Computed values

tetragonal NiLiP (#129), on the lattice of RhNiP by revTPSS => density of electronic states g(E) within roughly 0.2 eV on either side of the Fermi level 0.658 states/eV per atom